DFT results

Task: estimate the CAM-B3LYP result for YGaN2 (P-4m2) (+1% uniaxial strain along [100], other dimensions held).
Answer: calculated Eg^dir 5.783 eV